GaN, gallium-site ruthenium (Ru(Ga)), in the q = +1 charge state | r²SCAN | Ru–N interatomic distance (3 closest N neighbours) 1.95 angstrom | longitudinal force constant ΦL(Ru–N) for the 3 N atoms nearest to Ru 10.9 eV/Å² | d(Ru–N) for the 4th nearest N atom 2.00 angstrom | k_stretch(Ru–N) for the 4th nearest N 9.6 eV/Å²